Compound & Symmetry & Method & Computed band gap [eV] \\
\hline
SrMg2P2O8 & R-3 & B3LYP & 7.81 \\